{"compound": "amorphous InGaZnO4 with a low mass density of 5.53 g cm⁻³", "system": "O atom (bonded to 2 Ga and 1 Zn; 2.91 Å from the defect) (the higher in shift of 2 such) at an O vacancy holding one H (charge -1; as H on metal; the missing O was bonded to 1 Ga and 2 Zn; nearest metals Ga at 1.6 Å, Zn at 2.4 Å, Zn at 2.8 Å, Zn at 3.3 Å and Ga at 3.3 Å)", "method": "r2SCAN", "remark": "not checked against measurements; a learned potential made the glass; metals trap two of the electrons, and in HSE06 such forms are almost never as stable as charge +1; without the cell's charged background, about 0.2 eV higher per unit of positive charge; with the core hole its sign may differ", "initial-state chemical shift of the O 1s binding energy from its mean in the defect-free film [eV]": 0.41, "initial-state O 1s core-level shift (CLS) from the same atom's binding energy in the pristine structure [eV]": -0.02}